DFT results

* Ir1 Rh2 Ti3 [P4/mmm]: r2SCAN average Bader charge of Ti 1.46 e, average Bader charge of Rh -1.40 e, average Bader charge of Ir -1.60 e
* ordered Tl2Ge0.5Si0.5S3 [P1]: r2SCAN+rVV10 nearest-neighbour Si–S distance 2.09 angstrom, nearest-neighbour Ge–S distance 2.17 angstrom, nearest-neighbour Tl–S distance 2.96 angstrom
* In2 K2 O6 Ru1 [C2/m], recoil-free γ-ray resonance absorption by ruthenium-99: r2SCAN Ru isomer shift relative to Ru metal -0.25 mm/s, e²qQ for Ru 1.20 mm/s, EFG tensor eigenvalue Vzz for Ru 15.4 ×10²¹ V/m², EFG asymmetry parameter η at the Ru site 0.19
* Fe1 Ga1 S7 Tb3 [P63]: r2SCAN modulus of rigidity 34.1 GPa, Young modulus 87.4 GPa, Poisson ratio 0.28, D_calc 5.55 g cm⁻³, B 67.1 GPa, Ranganathan–Ostoja-Starzewski anisotropy index 0.03
* La1 P2 Sb1 [Cm]: r2SCAN αs (opaque sample) 53 %, visible transmittance T_vis at a film thickness of 10 nm 26 %, spectral width of the hyperbolic regime 0.00 eV, mean imaginary part of the interband dielectric function from 800 to 2500 nm 12
* CuGaOS [P21/c]: r2SCAN Bader volume averaged over Cu sites 13.4 Å^3, Bader volume averaged over Ga sites 11.0 Å^3, Bader volume averaged over O sites 16.8 Å^3, Bader volume averaged over S sites 25.8 Å^3
* Al4 Ir1 Pd1 [C2/m]: r2SCAN interband imaginary permittivity ε″ at 0.5 eV 16, interband imaginary permittivity ε″ at 0.75 eV 17, interband imaginary permittivity ε″ at 1 eV 19, interband imaginary permittivity ε″ at 1.25 eV 16, interband imaginary permittivity ε″ at 1.5 eV 17, interband imaginary permittivity ε″ at 2 eV 18
* Ga6 La1 Pt3 [P21/m]: r2SCAN Bader volume averaged over La sites 22.1 Å^3, Bader volume averaged over Pt sites 23.5 Å^3, Bader volume averaged over Ga sites 14.9 Å^3
* Ce2 Ni1 Pu1 S5 [Cmc21]: r2SCAN magnetization 0.36 T, spin polarization at the Fermi level 100 %
* O6 Te1 Y2 [P321]: r2SCAN Bader volume averaged over Y sites 12.8 Å^3, Bader volume averaged over Te sites 8.3 Å^3, Bader volume averaged over O sites 14.9 Å^3
* Ce1 F8 Na3 [Pm-3m]: r2SCAN interband imaginary permittivity ε″ at 0.5 eV 3.1, interband imaginary permittivity ε″ at 0.75 eV 0.24, interband imaginary permittivity ε″ at 1 eV 0.34, interband imaginary permittivity ε″ at 1.25 eV 0.48, interband imaginary permittivity ε″ at 1.5 eV 0.04, interband imaginary permittivity ε″ at 2 eV 0.07
* Ge2 Np1 O8 Rb3 [C2/m]: r2SCAN shifted to the HSE06 gap refractive index n in the crystallographic c direction at λ = 589 nm 1.77, n (E ∥ b, λ = 589 nm) 1.78, index of refraction for 589 nm light polarized perpendicular to the bc-plane 1.84
* Ag2 Ca1 Ge1 Si1 [I4mm]: r2SCAN modulus of rigidity 38.7 GPa, Young modulus 99.8 GPa, Poisson ratio 0.29, D_calc 6.01 g cm⁻³, B 78.5 GPa, Ranganathan–Ostoja-Starzewski anisotropy index 0.17
* C12H14BiBr5N2 [P21/c]: HSE06 computed band-gap energy 2.21 eV
* InCr2V2Te8 [Imm2]: r2SCAN+rVV10 average Bader charge of In 0.77 e, average Bader charge of Cr 0.99 e, average Bader charge of V 1.16 e, average Bader charge of Te -0.63 e
* ordered In0.5Ga1.5Sn [Cmcm]: r2SCAN unscreened Drude ħω_p 8.11 eV, lowest of the three principal unscreened plasma energies 6.72 eV, lowest bulk plasmon energy 12.92 eV, localised surface plasmon Q factor (−ε1/ε2) for 633 nm light 1.2, αs (opaque sample) 16 %, visible transmittance T_vis at a film thickness of 10 nm 14 %
* CsRbIn2Cl8 [I-4]: r2SCAN+rVV10 nearest-neighbour In–Cl distance 2.38 angstrom, nearest-neighbour Rb–Cl distance 3.34 angstrom, nearest-neighbour Cs–Cl distance 3.43 angstrom
* Mn1 Mo1 Ni6 [P4/mmm]: r2SCAN logarithmic volume derivative of the magnetic moment 0.59, B 214 GPa
* ordered GdAgTe0.5Se1.5 [Cm]: r2SCAN+rVV10 absolute local spin moment on Gd including SOC 6.96 μB
* Ac4 S3 Si1 [I4/mmm]: r2SCAN+rVV10 occupied S 3p band center relative to the Fermi level -4.49 eV
* Mn1 Rh3 Sb4 Sr2 [P-4m2]: r2SCAN Bader volume averaged over Sr sites 19.1 Å^3, Bader volume averaged over Mn sites 15.5 Å^3, Bader volume averaged over Rh sites 22.8 Å^3, Bader volume averaged over Sb sites 26.2 Å^3
* Br5 Cd1 Cs2 Li1 [Cmc21]: HSE06 computed minimum direct energy gap 4.13 eV, computed electronic band gap Eg with SOC included 4.04 eV
* As3 Sc1 Y2 [P-3m1]: r2SCAN lightness in the CIE L*a*b* color space 68, CIE a* -1, yellowness (b*) 1, metric chroma C*ab 1
* B1 H1 O3 Rb2 [Pnma]: r2SCAN Bader volume averaged over Rb sites 26.0 Å^3, Bader volume averaged over H sites 1.5 Å^3, Bader volume averaged over B sites 1.9 Å^3, Bader volume averaged over O sites 18.4 Å^3
* Au6 Mg5 Mn1 [Immm]: r2SCAN 3d-projected local density of states at the Fermi level per eV per manganese atom 0.38, 5d-projected local density of states at the Fermi level per eV per gold atom 0.049
* CuInZrSe3 [P21/m]: r2SCAN Bader volume averaged over Cu sites 13.3 Å^3, Bader volume averaged over In sites 28.0 Å^3, Bader volume averaged over Zr sites 13.5 Å^3, Bader volume averaged over Se sites 30.4 Å^3
* Bi1 N1 O5 Pb1 [Cm]: r2SCAN+rVV10 m*e (∥ layers) 1.6 m₀, electron DOS effective mass 1.6 m₀, effective density of states in the conduction band at room temperature 5e+19 cm^-3, ΔE to next CB 0.20 eV, effective mass of holes 1.8 m₀, in-plane effective mass of holes 4.3 m₀
* B2 Cr1 O6 Pu1 [R-3]: r2SCAN+U electron DOS effective mass 20 m₀, effective density of states in the conduction band at room temperature 2.2e+21 cm^-3, separation between the lowest conduction band and the next one of the same spin 0.00 eV, spin splitting between the conduction band edges 1.12 eV, hole DOS mass mdh 41 m₀, valence-band effective DOS at room temperature 6.5e+21 cm^-3
* Cu3VO4 (copper(I) orthovanadate) [I-42m]: r2SCAN shifted to the HSE06 gap computed excess of the optical onset over the energy gap 0.62 eV, photon energy hν at the 10 per micron onset of direct absorption 2.67 eV, direct absorption coefficient at 589 nm 0.45 per μm, η_max of an ideal 0.5 μm thick solar cell (direct transitions only) 13.6 %
* Al1 Nb1 Ni6 [P4/mmm]: r2SCAN EFG tensor eigenvalue Vzz for Nb 1.90 ×10²¹ V/m², EFG asymmetry parameter η at the Nb site 0.00, absolute value of eQV_zz/h at the niobium nucleus 14.7 MHz, highest zero-field quadrupole resonance frequency of the Nb nuclei 2.45 MHz, EFG tensor eigenvalue Vzz for Al -0.05 ×10²¹ V/m², EFG asymmetry parameter η at the Al site 0.00
* Sc6IrAg5 [Immm]: r2SCAN wavelength of the dip in R(λ) 480 nm, dip reflectance 33 %
* ordered ScHf0.25Zr0.75 [Pmn21]: r2SCAN computed band-gap energy 0.00 eV